dimerized Si(100) (2×1) carrying 6.8 Br atoms/nm² on former H sites of an adlayer of one H per dimer atom, recoil ejection of SiBr from the surface, single trajectory, recoil energy 16.44 eV, whole SiBr group kicked along the outward surface normal, 3 Si–Si bonds to the surface, group's Si atom 2.10 Å below the topmost atom, 1.18 nm² cell, 0 K; r2SCAN molecular dynamics; magnetic moment enclosed by the atom-centred spheres of the SiBr at a simulation time of 9.62 fs: 0.00 μB; magnetic moment enclosed by the atom-centred spheres of the SiBr at a simulation time of 19.75 fs: 0.00 μB; magnetic moment enclosed by the atom-centred spheres of the SiBr at a simulation time of 30.22 fs: 0.00 μB; magnetic moment enclosed by the atom-centred spheres of the SiBr at a simulation time of 43.05 fs: 0.22 μB; magnetic moment enclosed by the atom-centred spheres of the SiBr at a simulation time of 54.62 fs: 0.14 μB; magnetic moment enclosed by the atom-centred spheres of the SiBr at a simulation time of 66.84 fs: 0.12 μB